DFT results

layer of NH3 adsorbed on the silicon-terminated (021) face of C49-TiSi2 (indexed with a < c < b), supercell area of 1.36 nm²
functional: optB88-vdW//rev-vdW-DF2
remark: not checked against measurements; at best metastable in rev-vdW-DF2
mean adsorption energy per adsorbate (negative if bound) (5.2 per nm²): -0.37 eV

one Ir atom on a free-standing trigonal-prismatic (1H) NbS2 monolayer missing one S atom from its upper face
functional: r²SCAN+rVV10 on rev-vdW-DF2 geometries
remark: not checked against measurements; from below, a trap on the path costs more to leave; noisy, as this method makes the sheet falsely magnetic
barrier to pass through the sheet from where it lands (from above): 2.02 eV
barrier to pass through the sheet from where it lands (from below): 1.17 eV

InMe3 adsorbed on hydroxylated anatase TiO2(001), with 4.7 terminal OH per nm², associative (non-dissociative) adsorption at 0.78 nm⁻²
functional: r²SCAN+rVV10
remark: the real surface's reconstruction is left out
shortest bond from adsorbate In to surface O: 2.35 Å
largest change in In-C bond length on adsorption: 0.018 Å

reaction TaH* → Ta* + H* on N-terminated ε-TaN(10-11)
functional: RPBE//rev-vdW-DF2
activation barrier from the adsorbed reactant: 0.69 eV

BuSH adsorbed on bare RuO2(110), coverage 0.85 per nm², intact
functional: rev-vdW-DF2
remark: at best metastable, as a reacted form is lower in r2SCAN+rVV10
shortest bond from adsorbate S to surface Ru: 2.43 Å

the reaction cyclo[CH(SiH2)CHCHCHCH]* → (Cp)* + SiH2* on Ni-terminated δ-Ni2Si(100) (axes b < a < c)
functional: r²SCAN+rVV10//rev-vdW-DF2
remark: not checked against measurements
reaction energy (each species adsorbed separately): 0.27 eV

bilayer of a-La2O3 on top of a-HfO2, Hf atom (bonded to 6 O at 2.03 to 2.21 Å; 5.7 Å into the amorphous HfO2 from the interface) in a stack
functional: PBEsol ΔSCF on HSE06 geometries
remark: atoms' shifts narrowly missed their lab check; one small model of the interface; the frozen core made Hf's shifts 21% too large in test molecules
core-level Hf 4f binding-energy shift (relative to the mean line inside the amorphous HfO2): 0.02 eV
initial-state part of the Hf 4f shift (relative to the mean line inside the amorphous HfO2): 0.01 eV
final-state (screening) part of the Hf 4f shift (relative to the mean line inside the amorphous HfO2): 0.01 eV

gas-phase reaction Nb(vinyl)Cl4 → NbCl4 + vinyl
functional: a collision-limit estimate on CCSD(T)//PBE0-D3(BJ)
remark: not checked against measurements
log10 of an upper bound on the high-pressure rate constant in s⁻¹ (200 °C): -3.3
log10 of an upper bound on the high-pressure rate constant in s⁻¹ (300 °C): 0.5
log10 of an upper bound on the high-pressure rate constant in s⁻¹ (400 °C): 3.2

amorphous InGaZnO_x (In/Ga/Zn molar ratio 4/1/1), In atom (bonded to 5 O; to 6 O without the defect; 2.82 Å from the defect) at an O vacancy (charge +2; the missing O was bonded to 3 In and 1 Ga; nearest metals In at 2.2 Å, In at 2.4 Å, Ga at 2.6 Å, In at 2.8 Å and In at 3.8 Å)
functional: HSE06 on r²SCAN geometries
remark: such values missed their lab check, which had only other elements; a learned potential made the glass
quadrupole coupling C_Q of ¹¹⁵In: 207 MHz

c-[CCH2CH2CHCHCH2CH2CH]* + O* → c-[CCH2CH2CHCCH2CH2CH]* + OH* on Ir(111)
functional: optB88-vdW//rev-vdW-DF2
remark: the same calculation in rev-vdW-DF2 missed its lab check
activation barrier from the separately adsorbed reactants: 1.26 eV

amorphous InGaZnO4 (cooled at 270 K/ps), In atom (bonded to 6 O; 3.93 Å from the defect) at an O vacancy holding one H (charge +1; as H on metal; the missing O was bonded to 1 In and 2 Zn; nearest metals Zn at 1.8 Å, In at 2.2 Å, Zn at 2.3 Å, In at 2.8 Å and Ga at 3.1 Å)
functional: r2SCAN
remark: such values missed their lab check, which had only other elements; a learned potential made the glass; includes a lasting rearrangement of the glass
quadrupole coupling C_Q of ¹¹⁵In: -213 MHz
field-gradient asymmetry η: 0.59

B_Ga at the 180° domain wall parallel to (21-30) in hexagonal wurtzite GaN, IDB* structure, kink-kink separation 2.5 cells, kink-mediated wall motion using the existing kinks, defect charge state q = 0, areal density 1/(87 Å²) on the wall
functional: r²SCAN+rVV10
remark: not checked against measurements
binding energy to the wall (positive if they attract): 0.262 eV
size of its energy difference between the two domains: 0.000 eV

zincite (ZnO), Cu_Zn, charge +1, spin 1, about C1 symmetry, nucleus: Zn with 4 O at 1.95 to 2.04 Å, 3.21 Å from the atom with the most spin
functional: PBEsol on HSE06 geometries
quadrupole coupling eQVzz/h of ⁶⁷Zn: 10.7 MHz
net spin on the atom (in its Voronoi cell): 0.012 electrons

orthorhombic BaRhIn2 (Cmcm, no. 63), r2SCAN-relaxed structure, a < c < b
functional: r²SCAN + spin-orbit coupling
ballistic conductance per area (across the (001) plane): 0.350 ×10¹⁵ S/m²
ballistic conductance per area (across the (100) plane): 0.422 ×10¹⁵ S/m²
ballistic conductance per area (across the (010) plane): 0.246 ×10¹⁵ S/m²
ballistic conductance per area (across the (110) plane): 0.408 ×10¹⁵ S/m²
ballistic conductance per area (across the (101) plane): 0.401 ×10¹⁵ S/m²
ballistic conductance per area (across the (011) plane): 0.343 ×10¹⁵ S/m²

α-quartz SiO2(0001) after exchange of 2.8 O/nm² for Cl at a Cl:O ratio of 2:1, starting from the bare siloxane termination, removal of one surface atom as SiCl4(g), 1.44 nm² supercell
functional: RPBE//r²SCAN+rVV10
remark: not checked against measurements; a rebuilt layer, which a real surface needn't reach; an upper bound
removal energy (at the easiest site found, with any ligands taken from the surface): -0.84 eV

molybdenum cluster (n = 4) on a bare alpha-phase MoO3(010) substrate, lowest-energy isomer identified, without surface reaction
functional: PBEsol
remark: the same calculation in r2SCAN+rVV10 missed its lab check; an atom lies within the surface; a larger cell may hold a lower, longer shape; the program warned about an electronic state
binding energy per atom against isolated adatoms (positive if bound): 0.36 eV
energy to detach one atom as an isolated adatom: 0.01 eV
energy per atom relative to the bulk metal: 0.92 eV
binding energy per atom against free atoms (positive if bound): 6.20 eV
energy to split into adsorbed clusters of 2 and 2 atoms: -1.01 eV

TiN(001)/m-HfO2(010)/TiN(001) stack with 3.7 extra O atoms per nm², Ti atom (bonded to 1 C at 1.88 Å and 5 N at 2.10 to 2.44 Å; bonded to the added C; 0.3 Å outside the electrode's outer plane) at C on O's site (2.2 Å into the monoclinic HfO2(010) from the electrode's outer plane) in a stack
functional: PBEsol ΔSCF on r²SCAN geometries
remark: atoms' shifts narrowly missed their lab check; one small model of the interface
core-level Ti 2p binding-energy shift (relative to the same atom without the defect): -0.45 eV
initial-state part of the Ti 2p shift (relative to the same atom without the defect): -1.03 eV
final-state (screening) part of the Ti 2p shift (relative to the same atom without the defect): 0.58 eV

CFO(a) → CO(a) + F(a) on the Rh(111) facet
functional: harmonic transition-state theory on optB88-vdW//rev-vdW-DF2
remark: the same calculation in rev-vdW-DF2 missed its lab check on barriers; the saddle is mainly another motion than the bond's breaking
log10 of the forward rate constant in s⁻¹ (200 °C): 10.9
log10 of the forward rate constant in s⁻¹ (300 °C): 11.3
log10 of the forward rate constant in s⁻¹ (400 °C): 11.6
log10 of the backward rate constant in s⁻¹ (300 °C, per site at unit coverages): 3.4

the reaction Mo(EtCp)* + O* → Mo* + cyclo[C(CH2CH3)(O)CHCHCHCH]* on Mo(110)
functional: rev-vdW-DF2
remark: this method missed its lab check; a lower path, on which other bonds change too, may exist
activation barrier from the separately adsorbed reactants: 2.69 eV

a free-standing (001) film of 3 cation layers cut from monoclinic (P21/c) Hf0.5Zr0.5O2, Hf and Zr in alternate planes, bare
functional: one-shot HSE06 on r²SCAN+rVV10 orbitals and geometries
remark: not checked against measurements; it may have no barrier to the lower form; only metastable; the k-mesh can miss a band edge
electron affinity (from the bulk band edge, face with the higher vacuum level): 2.97 eV
electron affinity (from the bulk band edge, face with the lower vacuum level): 2.69 eV

bare RuAl(110) surface, surface Al atom (bonded to 6 Ru and 3 Al, and to Ti of the adsorbate; 0.1 Å below the adsorbate-free surface's top heavy atom; one of 2 alike) beside reacted TiCl4 (split into Cl3Ti (on Al and Ru) and Cl (on Al and Ru)), at a coverage of 1.00/nm²
functional: PBEsol ΔSCF on r²SCAN+rVV10 geometries
remark: its lab check passed, but had no case like this; its calibration, in a metal, may not carry over; other products may be lower
core-level Al 2p3/2 binding energy (from the Fermi level, calibrated to one measured line): 71.95 eV

bare W(110), reaction Si(nPr)(OMe)3 → Si(nPr)(OMe)2* + OMe* (Si(nPr)(OMe)3 = trimethoxy(propyl)silane), 1.13 nm² cell, gas at 10 Pa
functional: transition-state theory on optB88-vdW//r²SCAN+rVV10
remark: r2SCAN+rVV10 missed its lab check on sticking probabilities
log10 of the reverse rate constant in s⁻¹ (250 °C): 5.3
log10 of the reaction probability per collision (250 °C): 0.0

hydrogen-terminated Si(001)-2×1 surface with SB steps in the non-rebonded configuration, reaction Si3H8(g) + H* → Si2H5* + SiH4(g) (exchange with a surface group; the molecule's Si atom gives one of its own H atoms to the leaving group, and takes the surface's) at a surface Si atom at a step's edge, 4.73 nm² supercell
functional: transition-state theory on r²SCAN+rVV10
remark: not checked against measurements
log10 of the rate of crossing the barrier in s⁻¹ (from the gas at 1 Torr, per free site, 400 °C): -8.9
log10 of the rate of crossing the barrier in s⁻¹ (from the gas at 1 Torr, per free site, 600 °C): -6.5
log10 of the rate of crossing the barrier in s⁻¹ (from the gas at 1 Torr, per free site, 800 °C): -5.0
log10 of the rate of crossing the barrier in s⁻¹ (from the gas at 1 Torr, per free site, 1000 °C): -3.9
log10 of the rate constant of crossing the barrier in s⁻¹ (from the adsorbed state, 400 °C): -0.1
log10 of the rate constant of crossing the barrier in s⁻¹ (from the adsorbed state, 600 °C): 2.8

Hf(MeCp)2Me(OMe) adsorbed on hydroxylated monoclinic ZrO2(-111), with 4.5 bridging OH per nm², associative (non-dissociative) adsorption at 0.75 nm⁻²
functional: r²SCAN+rVV10
shortest bond from adsorbate Hf to surface O: 2.26 Å
shortest bond from adsorbate O to surface Zr: 2.24 Å
largest change in Hf-O bond length on adsorption: 0.285 Å
largest change in Hf-C bond length on adsorption: 0.131 Å
largest change in C-O bond length on adsorption: 0.029 Å